DFT results

orthorhombic Ga2In3P4As [Imm2, #44] by r2SCAN => me* 0.08 m_0
La4Pt2Cu3Ag3 [Fmm2] by HSE06 (remark: doubtful: it relaxed to a cell whose proportions differ from the given one's by over 8%) => heat of formation -0.52 eV atom⁻¹
tetragonal Sn2Pr2O5S2 [I4/mmm, #139] by r2SCAN => maximum atom-resolved spin moment 1.851 Bohr magnetons
tetragonal FeYSi [P4/nmm, #129] by HSE06 => cell volume per atom 17.4 Å3/atom